DFT results

A neutral Ge vacancy in Zn2GeO4 [R-3] (42-atom cell) was studied in DFT-LDA, where its total spin moment ms of the cell equals 2 μB and its highest spin magnetic moment among all atomic sites equals 0.801 μB.

PtVNb14 [P4/mmm] was studied in r2SCAN meta-GGA, where its lattice parameter a equals 6.534 Å and its lattice constant c equals 6.536 Å.